| Crystal | Space group | Method | Remark | Result |
|---|---|---|---|---|
| orthorhombic PuAl2Si2 | #74 | r2SCAN | - | absorption of a small sphere in water (400 to 700 nm) 9.6 μm²/μm³; absorption of a small sphere in water (700 to 1350 nm) 2.6 μm²/μm³ |
| orthorhombic CrNiIr2 | #47 | r2SCAN | - | site moments (Ir) 0.19 μB |
| monoclinic Ca6Ag3Si5 | #8 | r2SCAN | - | states at the Fermi level 0.38 per eV per atom |
| tetragonal Ba2Ta5O9 | #123 | r2SCAN | metallic, and in good metals electrons carry most of the heat | bulk over shear modulus 1.64; longitudinal sound speed 6.03 km/s; transverse sound speed 3.50 km/s; mean sound speed 3.88 km/s; Debye temperature 488 K; minimum lattice thermal conductivity 1.3 W/(m K) |
| triclinic C16H16N4O | #2 | r2SCAN+rVV10 | - | electron mass (at 16° from [110]) 5.7 m_e; electron mass (at 24° from [1−10]) 6.2 m_e; electron mass (at 6° from [10−1]) 16 m_e |
| trigonal BiPdTeO6 | #163 | r2SCAN | - | field gradient Vzz (O) -13.6 ×10²¹ V/m²; field gradient's asymmetry (O) 0.28; quadrupole coupling size (O) 8.44 MHz; highest NQR line (O) 2.49 MHz |
| orthorhombic La4Co2Cu | #63 | r2SCAN | - | energy of formation 0.05 eV/atom |
| triclinic C13H11NO4 | #2 | r2SCAN+rVV10 | - | electrons per atom (filled shells, N 2p) 3.6; band centre from the valence band top (filled shells, N 2p) -3.77 eV |
| Ba2CaReO6 | Fm-3m | r2SCAN | - | plasma frequency 1.60 eV; rms Fermi velocity 1.98 ×10⁵ m/s; resistivity times mean free path 41.6 ×10⁻¹⁶ Ω m²; spin polarisation of current 100 % |
| tetragonal YZr4Co5 | #123 | r2SCAN | - | plasma frequency 3.83 eV; rms Fermi velocity 4.65 ×10⁵ m/s; resistivity times mean free path 16.7 ×10⁻¹⁶ Ω m²; lowest plasma frequency 3.25 eV; highest plasma frequency 4.09 eV; resistivity times mean free path along best axis 14.7 ×10⁻¹⁶ Ω m² |
| AcCl3 | P63/m | r2SCAN+rVV10 | - | gap slope with pressure -11.6 meV/GPa; theoretical gap slope with log volume 0.36 eV; theoretical least direct gap slope with log volume 0.99 eV; hydrostatic bulk modulus 30.9 GPa |
| tetragonal HgCd2 | #139 | r2SCAN | - | resistivity times mean free path along worst axis 11.4 ×10⁻¹⁶ Ω m² |
| tetragonal YSc2MgC | #123 | r2SCAN | - | field gradient Vzz (Mg) -0.95 ×10²¹ V/m²; field gradient's asymmetry (Mg) 0.00; quadrupole coupling size (Mg) 4.55 MHz; highest NQR line (Mg) 1.37 MHz; field gradient Vzz (C) 0.52 ×10²¹ V/m²; field gradient's asymmetry (C) 0.00 |
| MgRhP | Pnma | r2SCAN | - | interband ε2 (3 eV) 9.6; interband ε2 (5 eV) 8.2 |
| tetragonal ScFeCoP2 | #119 | r2SCAN | - | resistivity times mean free path along worst axis 17.5 ×10⁻¹⁶ Ω m² |
| SrHfCu4Al2 | P-6m2 | r2SCAN | - | mean interband ε2 from 800 to 2500 nm 29 |
| Mn2FeAl | Imm2 | r2SCAN | - | elastic constant (C11) 125 GPa; elastic constant (C12) 82.7 GPa; elastic constant (C13) 83.9 GPa; elastic constant (C22) 215 GPa; elastic constant (C23) 43.0 GPa; elastic constant (C33) 193 GPa |
| Co2PdSe4 | C2/m | r2SCAN | - | permittivity at 633 nm (ε1) -2.2; permittivity at 633 nm (ε2) 18 |
| tetragonal Sc3CuZn2 | #123 | r2SCAN | - | shear modulus 47.7 GPa; Young's modulus 121 GPa; Poisson ratio 0.27; density 5.07 g/cm³; hydrostatic bulk modulus 86.7 GPa; universal anisotropy index 0.94 |
| monoclinic La3Pt2Ga4 | #12 | r2SCAN | - | permittivity at 633 nm (ε1) -4.0; permittivity at 633 nm (ε2) 16 |
| rhombohedral Na2UO3(TeO3) | #146 | r2SCAN shifted to the HSE06 gap | - | refractive index at long wavelengths 2.24; electronic permittivity 5.00; refractive index at 589 nm 2.39; birefringence at long wavelengths 0.035; birefringence at 589 nm 0.048; onset of direct absorption at 1 per μm 3.09 eV |
| Ti3PdO | Pm-3m | r2SCAN | - | mean Bader basin volume (Ti) 10.8 Å³; mean Bader basin volume (Pd) 26.1 Å³; mean Bader basin volume (O) 9.4 Å³ |
| tetragonal YSc3Zn4 | #123 | r2SCAN | - | shear modulus 45.8 GPa; Young's modulus 115 GPa; Poisson ratio 0.25; density 5.16 g/cm³; hydrostatic bulk modulus 77.2 GPa; universal anisotropy index 0.97 |
| monoclinic Nb2Mo2C3 | #12 | r2SCAN | - | absorption of a small sphere in water (400 to 700 nm) 11 μm²/μm³; absorption of a small sphere in water (700 to 1350 nm) 3.9 μm²/μm³ |